DFT results

compound & symmetry & theory & result \\
\hline
Mg$_2$Pb$_3$Se$_3$S$_2$ & Imm2, no. 44 & DFT (r2SCAN) & crystal density 6.441 g cm⁻³; mean nearest-neighbour distance 2.780 Å; a-axis length 4.055 Å; lattice constant b 5.929 Å; c lattice constant 20.83 Å; mean bond length at the S site for 6-fold coordination 2.917 Å \\
Y8Co3IrPd2 & Pm & DFT (r2SCAN) & crystal density 6.981 g cm⁻³; mean nearest-neighbour distance 2.886 Å; a-axis length 8.264 Å; lattice constant b 4.774 Å; c lattice constant 8.270 Å; interaxial angle β in the conventional cell 109.5 ° \\